PBE0@PBE predicts that a (11-20) slab of Ga3AlN4 in P3m1 (4.7 Å thick film) has a computed electronic band gap of 3.4 eV. In experiments on Al0.25Ga0.75N (alloy), the optical gap is 4.2 eV (film, nanostructure, 10 K, approximate absorption edge, waveguide layer in GaN quantum dot heterostructure, photoluminescence excitation). DFT (PBE) predicts that Ge substituting for Si (next to 4 N) in Y2Si3N4O3 in P-421m (1 in 12) has a unit cell dimension a of 7.674 Å, a c of 4.948 Å, an average nearest-neighbor distance at the 4-coordinate dopant site of 1.846 Å and a per-atom volume change ΔV/V0 of 1.009 %. PET-OMAD-S (machine-learned potential) predicts that Cs6YSc2As3Se3 in P-62m has a formation energy per atom of -0.6 eV per atom. PET-OMat-S (machine-learned potential) gives an isolated sheet of In2GaS3 (remark: doubtful: the cell and its end members may not have kept one structure) a mixing energy relative to isostructural InS and GaS sheets of 6.575 meV per atom. DFT (PBEsol) gives rock-salt lead telluride a unit cell dimension a of 6.439 Å. Measurements on it find a = 6.454 Å (fcc, 298 K). DFT-LDA gives a sheet of HfSeTe in P3m1 (2 layers) an average DOS within approximately ±0.2 eV of the Fermi level of 0.233 states/eV per atom. DFT-LDA predicts that Mo2S3Se in Pm has a direction-averaged hole mass mh (harmonic mean) of 0.788 m_0. DFT (PBEsol) predicts that a neutral Zn vacancy in Cu2ZnSnS4 in I-42m (32-atom cell) has a computed maximum bandgap in the neighbourhood of the Fermi energy of 0.223 eV and a computed E_LUMO − E_HOMO of 0.000 eV.